Q: What does LAK on r2SCAN geometries give for an O atom (bonded to 2 In and 2 Ga; 3.19 Å from the defect) at an O vacancy (charge +2; the missing O was bonded to 1 In and 2 Ga; nearest metals Ga at 1.9 Å, Ga at 2.2 Å, In at 2.7 Å, Ga at 3.2 Å and Zn at 3.5 Å) in a-InGaZnO4 at a low density of 5.24 g/cm³ (remark: such values missed their lab check; a learned potential made the glass)?
A: The ¹⁷O quadrupolar coupling constant C_Q is 2.63 MHz.